formula; symmetry; system; theory; remark; result
cubic (B1) ZnO with 4.17% Na on the cation sublattice and 2.08% compensating vacancies on the O sublattice; -; zero external stress, random alloy modelled by one Zn46Na2O47 SQS; DFT (r2SCAN); not checked against measurements; lattice parameter a 4.277 Å
NbAl3; I4/mmm; D022 structure, under a constant hydrostatic pressure of 8 GPa; RPBE; -; "lattice parameter a 3.802 Å; length of lattice vector c 8.501 Å"
wurtzite ZnO:Li (4.17% of cation sites) with compensating O vacancies (2.08% of O sites); -; zero external stress, random alloy modelled by one Zn46Li2O47 SQS; DFT (r2SCAN); not checked against measurements; "lattice parameter a 3.241 Å; unit-cell dimension along the c axis 5.210 Å"
sphalerite-type ZnS with Cd occupying 8.33% of the cation sublattice; -; zero external stress, random alloy modelled by one Zn44Cd4S48 SQS; DFT (r2SCAN); not checked against measurements; lattice parameter a 5.429 Å
layered hexagonal (held flat) AlN with Zn on 8.33% of the cation sites and Ti on 8.33% of the cation sites; -; clamped to the wurtzite phase's (0001) plane at -1% biaxial strain, one quasi-random Al40Zn4Ti4N48 cell; r2SCAN+rVV10; not checked against measurements; "lattice parameter a 3.106 Å; unit-cell dimension along the c axis 4.518 Å"
AlN in the flat-layer P6_3/mmc-type hexagonal structure (planarity imposed), with Ca on 8.33% and Hf on 8.33% of cation sites; -; epitaxially strained to the (0001) plane of the wurtzite phase at +2% biaxial strain, single Al40Ca4Hf4N48 SQS; r2SCAN+rVV10; not checked against measurements; "lattice parameter a 3.267 Å; unit-cell dimension along the c axis 4.437 Å"
zincblende Zn0.67Mg0.33O with 2.08% of the anion sites occupied by S; -; zero external stress, random alloy modelled by one Zn32Mg16O47S SQS; r2SCAN+rVV10; not checked against measurements; lattice parameter a 4.558 Å
NaCl-type AlN with titanium substituting for 2.08% of the cations and carbon for 2.08% of the anions; -; zero external stress, random alloy modelled by one Al47TiCN47 SQS; DFT-PBEsol; not checked against measurements; lattice parameter a 4.055 Å
layered hexagonal (held flat) AlN with Mg on 16.7% of the cation sites and Ti on 16.7% of the cation sites; -; clamped to the wurtzite phase's (0001) plane at +3% biaxial strain, one quasi-random Al32Mg8Ti8N48 cell; DFT-PBEsol; not checked against measurements; "lattice parameter a 3.289 Å; unit-cell dimension along the c axis 4.276 Å"
zinc-blende-type GaN alloyed with Li and Ta at cation fractions of 12.5% and 12.5%, respectively; -; zero external stress, random alloy modelled by one Ga36Li6Ta6N48 SQS; DFT-PBEsol; not checked against measurements; lattice parameter a 4.546 Å
rutile TiO2 with 1 Zn for Ti and 1 W for Ti in 16 formula units; -; lowest arrangement found, stress-free, space group Fmm2, the ideal rutile cell's axes a ≤ b; DFT-PBEsol; "not checked against measurements; its symmetry isn't settled"; "lattice parameter a 4.607 Å; cell parameter along the b axis 4.607 Å; length of lattice vector c 2.948 Å; formula-unit volume 31.29 Å^3; maximum angular distortion of the unit cell from 90° 0.3 deg"
anatase TiO2 with 1 Sc for Ti and 1 P for Ti in 16 formula units; -; lowest arrangement found, stress-free, space group P1, the ideal anatase cell's axes a ≤ b; DFT-PBEsol; not checked against measurements; "lattice parameter a 3.706 Å; cell parameter along the b axis 3.826 Å; length of lattice vector c 9.708 Å; formula-unit volume 34.42 Å^3; maximum angular distortion of the unit cell from 90° 0.1 deg"